{"formula": "Ta2Al", "sg": "I41/amd", "case": "neutral Ta vacancy (next to 4 Al and 8 Ta), 24-atom cell, Al-rich", "xc": "DFT-r2SCAN", "defect formation enthalpy ΔHf [eV]": 2.49}